Calculated properties

| Formula | Symmetry | Case | Theory | Magnetization M [Bohr magnetons per atom] |
|---|---|---|---|---|
| orthorhombic KCr2F7 | Cmmm, No. 65 | keeping the KTi2F7 lattice | r2SCAN+rVV10 | 0.60 |